DFT results

Cu2ZnGeTe4 (space group I-4), (001) surface, ending in CuGe over 2 Te and, on the other side, ending in 2 Te over CuZn; r²SCAN+rVV10; surface energy γ̄ (mean of top and bottom surfaces) 0.72 J/m^2; tensile surface stress averaged over both faces and all in-plane directions 0.8 N/m
Y4HfN5 (space group I4), (101) surface, ending in N over Y and N and, on the other side, ending in Y over N, Y, N and Hf; DFT-r2SCAN; surface energy γ̄ (mean of top and bottom surfaces) 2.01 J/m^2; tensile surface stress averaged over both faces and all in-plane directions 0.3 N/m